Simulation summary

TaFeO₄ [P2₁/c], (001) surface, 10.2 Å film by MACE-MPA-0 (machine-learned potential) (remark: not the ground state) -> surface energy 1.06 J/m²
Ba6SiGeI4 [Fdd2], (010) surface, 10.7 Å film by DFT (PBE) -> surface energy 0.25 J/m²
NiCo₄Fe₂ [C2/m], (100) surface, 5.0 Å film by MEAM (force field) -> surface energy 2.26 J/m²
C49 TiSi2 [Cmcm], (001) surface, 9.0 Å film by rVV10 (remark: doubtful: it includes the strain energy of another functional's geometry) -> surface energy 1.67 J/m²
Al₂Hf₄CN [P3̄m1], (112̄0) surface, 4.8 Å film by DFT (PBEsol) -> surface energy 2.36 J/m²
TaTiS₂ [Imm2], (100) surface, 8.2 Å film by PET-MAD-S 1.6 (machine-learned potential) -> surface energy 1.48 J/m²
BiAuSr [P6₃/mmc], (112̄0) surface, 9.8 Å film by DFT (PBE) -> surface energy 0.54 J/m²
Li₂HCl [R3̄m], (112̄0) surface, 8.3 Å film by DFT (PBE) (remark: doubtful: it includes the strain energy of another functional's geometry) -> surface energy 0.29 J/m²
NiZnSn2 [P-3m1], (11-20) surface, 8.3 Å film by DFT-LDA (remark: doubtful: it includes the strain energy of another functional's geometry) -> surface energy 1.12 J/m²
NbTiGe₂ [Cmmm], (010) surface, 4.7 Å film by DFT (PBEsol) -> surface energy 1.14 J/m²
AlIn₂Sb₃ [I4̄m2], (100) surface, 4.6 Å film by MACE-MPA-0 (machine-learned potential) -> surface energy 0.37 J/m²
pilsenite (Bi₄Te₃) [R3̄m], (112̄0) surface, 11.1 Å film by SevenNet-l3i5 (machine-learned potential) -> surface energy 0.32 J/m²
Si2CGe [P-4m2], (100) surface, 12.2 Å film by DFT (PBEsol) -> surface energy 0.65 J/m²
RuCuBaAs₂ [I4̄m2], (100) surface, 4.1 Å film by r2SCAN+rVV10 (remark: doubtful: it includes the strain energy of another functional's geometry) -> surface energy 0.94 J/m²
rock-salt CdO, (001) surface, 11.7 Å film by SevenNet-l3i5 (machine-learned potential) -> surface energy 0.52 J/m²; vs lab value: CdO (Fm-3m): mean surface energy 0.5 J/m² (rough surface enthalpy from heat of dissolution of powder, heat of solution calorimetry)
FeSi-type BeAu, (001) surface, 4.7 Å film by RPBE (remark: doubtful: it includes the strain energy of another functional's geometry) -> surface energy 0.88 J/m²